## thermal ALD of CuAl2 on Al-terminated θ-CuAl2(001) from [CuI]3, then AlH3(N(CH3)3), doses: 10 Pa for 2 s then 100 Pa for 10 s, with 5 s purges
a mean-field microkinetic model on optB88-vdW//rev-vdW-DF2 (worse than guessing on published processes) results
remark: this model missed its lab check; growth from the precursor alone may be false; saturation is unsure, as dense layers rebuild the surface; unlimited, CVD-like growth from an endless supply of gas, off the film's composition; the amount may depend on the film's assumed reach; the co-reactant alone keeps depositing its own metal
net areal density of Al atoms added per cycle at 200 °C: 1.3e+06 atoms/nm²
net areal density of Cu atoms added per cycle at 200 °C: 100 atoms/nm²
net areal density of Al atoms added per cycle at 300 °C: 9.8e+06 atoms/nm²
net areal density of Cu atoms added per cycle at 300 °C: 640 atoms/nm²

## the second transition state in the aqueous cleavage of the Si-H bond of Si(SiH3)(PH2)(OH)-H (a cluster model of silicon with phosphorus) by HF, 3 further explicit waters, etchant at 1 mol/L, associative path; at this point: Si-H breaks and H transfer
B3LYP-D4/C-PCM results
silicon–hydrogen separation along the bond to the leaving group: 1.778 Å
abs(ν_imag): 924 cm^-1